Computed values

r2SCAN+U, at the ground state's structure gives CsSrI3 (cesium strontium iodide) (Cmcm) an estimated depth of Ce³⁺'s 5d level below the conduction band of 1.82 eV.